Cl$_2$Sb$_2$ScTa (space group P2/m) by PBE+D3(BJ) → formation energy from the elements -0.68 eV/atom